B$_{4}$AsBi$_{3}$ (I$\bar{4}$2m, tetragonal) | DFT-LDA | hole mass (harmonic mean over directions) 0.154 m_e
ordered CaCd$_{0.5}$Zn$_{0.5}$SeS (C2, monoclinic) | GGA-PBEsol (remark: doubtful) | hole mass (harmonic mean over directions) 3.188 m_e
Hf$_{2}$PdTe$_{3}$Se$_{3}$ (R3, rhombohedral) | MS-PBEl (remark: doubtful: the gap is so narrow that the bands may be inverted) | hole mass (harmonic mean over directions) 0.493 m_e
CdHg$_{5}$S$_{2}$Se$_{4}$ (P1, triclinic) | HSE (remark: doubtful: the gap is so narrow that the bands may be inverted) | hole mass (harmonic mean over directions) 0.072 m_e